Calculated properties

Within r²SCAN+rVV10, Tl3SbS3 in R3m (no spin) is found to have a computed band gap of 1.59 eV. In the lab, Tl3SbS3 (R3m) shows a band gap of 1.48 eV (direct).
Within r2SCAN, CaHSeI in Ima2 is found to have a computed band gap of 3.67 eV.
Within HSE06, hexagonal sodium antimonide is found to have a computed band gap of 1.00 eV. In experiments on it, the band gap is 1.1 eV (hexagonal, Na3As type, n-type).
CaGeSiO5 in C2/c was studied in HSE06, where its computed band gap equals 5.72 eV.
Within HSE06, HgIF in Cmc21 is found to have a computed band gap of 2.93 eV.
Within HSE06, ZnIn2Ga2O7 in P63/mmc is found to have a computed band gap of 0.00 eV. Measurements on ZnIn2Ga2O7 (amorphous) find a band gap of 3.3 eV (film, nominal composition from sputtering target).
Within HSE06, LiAlSi in F-43m is found to have a computed band gap of 0.48 eV.
Within HSE06, Dion–Jacobson layered perovskite CsBa₂Ta₃O₁₀ is found to have a computed band gap of 3.40 eV.
water (H₂O) in I4₁md was studied in HSE06, where its computed band gap equals 7.41 eV. Experimentally, H2O (ice, P63/mmc) has an optical gap of 7.4 eV (ultraviolet absorption edge).
tetragonal Na₂ZnSnS₄ was studied in HSE06, where its computed band gap equals 3.13 eV. As measured, it has a band gap of 3.1 eV (tetragonal).
Within r²SCAN+rVV10, Te₇O₁₂F₄ in P1 is found to have a computed band gap of 3.60 eV.
Within r2SCAN, Lu₂InGa₃O₉ in P6₃cm is found to have a computed band gap of 2.94 eV.
Within r2SCAN, Na₂HgO₂ in I4/mmm is found to have a computed band gap of 2.07 eV.
Cs2AgAuI4 in Cm was studied in HSE06, where its computed band gap equals 3.30 eV.
Li₅NbO₅ in C2/m was studied in HSE06, where its computed band gap equals 4.64 eV.
Within HSE06, CsAlP₂O₇ in P2₁/c is found to have a computed band gap of 7.52 eV.